- hexagonal Mg4Pt2GaSi in P-6m2: r2SCAN+rVV10 magnetic moment 0.00 μB per atom